Simulation summary

Compound & Space group & Case & Theory & Remark & Result \\
\hline
gaseous nPrSH & - & name: 1-propanethiol & binary-encounter-Bethe (BEB) theory on G0W0 levels//ωB97X-D3(BJ) & not checked against measurements & electron-impact ionization rate constant (Maxwellian EEDF, T_e = 2 eV) 3.6e-16 m³/s; electron-impact ionization rate constant (Maxwellian EEDF, T_e = 3 eV) 2.8e-15 m³/s; electron-impact ionization rate constant (Maxwellian EEDF, T_e = 5 eV) 1.8e-14 m³/s; electron-impact ionization rate constant (Maxwellian EEDF, T_e = 10 eV) 9.4e-14 m³/s \\
baddeleyite-type hafnia & - & defect pair of a vacancy on the O sublattice and a Ba-on-Hf substitution, at the O site with 3 Hf neighbors (average distance 2.08 Å), spin moment 0 μB in the +2 charge state and 1 μB in the +1 charge state & DD-r2SCAN & one charge is never the lowest (negative U); from an extrapolated curve; such values missed their lab check & Franck–Condon energy E_FC in final charge state +2, from the ground-state geometry of initial charge state +1 2.96 eV \\
amorphous indium gallium zinc oxide with an atomic ratio of In:Ga:Zn = 2:3:1 & - & Ga atom (bonded to 4 O; 2.97 Å from the defect) at interstitial H (charge +1; as a hydroxyl; nearest metals Ga at 2.4 Å, In at 2.5 Å, Ga at 2.5 Å, Ga at 2.8 Å and Ga at 3.0 Å) & DFT-r2SCAN & such values missed their lab check; a learned potential made the glass; includes a lasting rearrangement of the glass; the sign means little, as η is near 1 & ⁷¹Ga quadrupole coupling C_Q (eQV_zz/h) 7.2 MHz; asymmetry parameter η of the electric field gradient tensor 0.90 \\
gaseous SeCl(NiPr2) & - & name: chloro(diisopropylamido)selenium & binary-encounter-Bethe (BEB) theory on Hartree-Fock orbitals with an ωB97M-V threshold & not checked against measurements & electron-impact ionization rate constant (Maxwellian EEDF, T_e = 2 eV) 6.6e-16 m³/s; electron-impact ionization rate constant (Maxwellian EEDF, T_e = 3 eV) 4.9e-15 m³/s; electron-impact ionization rate constant (Maxwellian EEDF, T_e = 5 eV) 3.1e-14 m³/s; electron-impact ionization rate constant (Maxwellian EEDF, T_e = 10 eV) 1.7e-13 m³/s \\
clean ZnO(10-10) (wurtzite) & - & reaction AlMe3 → AlMe2* + Me* (dissociative adsorption), 1.34 nm² simulation cell & HSE06-D3(BJ)//r2SCAN+rVV10 & r2SCAN+rVV10 missed its lab check on barriers & activation energy with respect to the adsorbed reactant 1.57 eV; transition state energy with respect to the isolated reactants -1.00 eV; reverse barrier 0.10 eV; overall energy barrier (largest rise from any state to a later one) 1.57 eV \\
cubic yttria & Ia-3 & Ge-on-Y substitution, charge 0, spin 1/2, on the Y site with 6 O at a mean 2.28 Å, about C3 symmetry, nucleus: O with 1 Ge at 1.89 Å and 3 Y at 2.35 to 2.46 Å, 1.89 Å from the atom with the most spin, mean of 3 alike & DD-PBE0 on HSE06 geometries & this charge is never the stable one & isotropic part of the ¹⁷O hyperfine tensor -52.6 MHz; uniaxial hyperfine constant b of the oxygen-17 nucleus (A∥ = a + 2b) -13.8 MHz; nuclear quadrupole coupling constant of ¹⁷O -4.98 MHz; spin density integrated over the atom's Voronoi cell 0.086 electrons \\
low-density a-InGaZnO4 (ρ = 4.75 g/cm³) & - & O atom (of those within 4 Å) whose 1s level changes most at an O vacancy holding one H (charge -1; with two electrons trapped on metals) & DFT-r2SCAN & such values missed their lab check; a learned potential made the glass; most sites may ionize in a larger cell; some sites aren't minima in HSE06; some sites include a lasting rearrangement of the glass; most sites are probably less stable than at charge +1 & ¹⁷O C_Q magnitude (mean of 26 sites) 4.17 MHz; 26-site minimum of the magnitude of C_Q = eQV_zz/h for O-17 1.54 MHz; maximum magnitude of the ¹⁷O quadrupolar coupling constant C_Q over 26 sites 6.56 MHz; standard deviation (1σ) of the magnitude of the ¹⁷O quadrupolar coupling constant C_Q over 26 sites 1.37 MHz; average absolute ¹⁷O quadrupole coupling constant C_Q for the 3 sites where O is bonded to 2 In and 1 Ga 4.89 MHz \\
amorphous indium gallium zinc oxide with an atomic ratio of In:Ga:Zn = 1:4:1 & - & O atom (bonded to 1 In and 2 Ga; 2.85 Å from the defect) at an O vacancy holding two H (charge 0; as two H on metals; the missing O was bonded to 1 In, 1 Ga and 1 Zn; nearest metals Ga at 1.7 Å, Zn at 2.1 Å, In at 2.3 Å, Ga at 3.3 Å and Ga at 3.7 Å) & LAK on r2SCAN geometries & such values missed their lab check; a learned potential made the glass & C_Q(¹⁷O) 5.65 MHz \\
a-In-Ga-O (cation ratio In:Ga = 1:5) & - & H atom (of a hydroxyl; nearest O at 0.969 and 2.04 Å; its O has Ga at 1.87 Å (which has 4 O), Ga at 2.29 Å (5 O)) at interstitial H (charge -1; as a hydroxyl; nearest metals Ga at 2.4 Å, Ga at 2.6 Å, Ga at 2.7 Å, Ga at 2.7 Å and Ga at 2.8 Å) & LAK on r2SCAN geometries & such values missed their lab check, which had only other elements; a learned potential made the glass; metals trap two of the electrons, and in HSE06 such forms are almost never as stable as charge +1 & ²H quadrupole coupling constant C_Q 0.285 MHz; asymmetry parameter η of the electric field gradient tensor 0.06 \\
amorphous indium gallium zinc oxide with an atomic ratio of In:Ga:Zn = 2:1:1 & - & Zn atom (bonded to 4 O; 2.69 Å from the defect) at an O vacancy holding one H (charge -1; as H on metal; the missing O was bonded to 2 In and 1 Ga; nearest metals In at 2.0 Å, In at 2.1 Å, Ga at 2.1 Å, Zn at 2.7 Å and Zn at 3.2 Å) & DFT-r2SCAN & such values missed their lab check; a learned potential made the glass; it may ionize in a larger cell; metals trap two of the electrons, and in HSE06 such forms are almost never as stable as charge +1 & zinc-67 quadrupolar coupling C_Q -22.3 MHz; asymmetry parameter η of the electric field gradient tensor 0.74 \\
titanium-doped ZrO2 in the polar Pca2_1 phase, Ti on 12.5% of cation sites & - & epitaxial constraint: polar phase (111), biaxial strain +2%, orientation of lowest energy for this phase, 1 SQS, Zr28Ti4O64 & HSE06 on r2SCAN+rVV10 geometries & not checked against measurements; the best-oriented polar phase is strongly distorted & computed bandgap energy (counting any defect levels) 4.77 eV \\
bare Ru(0001) & - & band of the bend of CH bonded to two C and two Ru (mixed with the bend of CH bonded to two C and Ru; the higher in wavenumber of 2 such; one mode per cell) at the reacting site before the step C5H5* → C5H4* + H* (earlier: Cp is adsorbed alone), 1.0 nm² cell & r2SCAN+rVV10 & not checked against measurements & surface-normal component of the infrared intensity per cell 0.6 km/mol \\